tetragonal Mn2AuCuN (P4/mmm) was studied in DFT-r2SCAN, where its energy of formation equals -0.4 eV per atom. trigonal Mg3Zn3S4Se2 (P3m1) ([1-100] axis strained uniaxially by +1%) was studied in DFT-HSE06, where its mean transverse strain equals -0.309 %.